At the the study of adsorption in BEEF-vdW (on RPBE's structures) level, a (001)-oriented surface of orthorhombic NiAs2 in Pbca shows a spread of the adsorption energy of H over BEEF-vdW's ensemble of 0.23 eV.